## VSi2 (P6222), free-standing 0.65 nm diameter [2-1-10] nanowire, 12 atoms per repeat, as V4Si8
r²SCAN results
remark: partly reconstructed from the ideal cut; magnetic here, unlike the bulk, perhaps spuriously; functionals differ widely on its moments; another spin state competes
minimum atomic magnetic moment m_min (negative when opposite to the largest moment): -0.81 μ_B
sum of local magnetic moments per 12-atom cell: 2.92 μ_B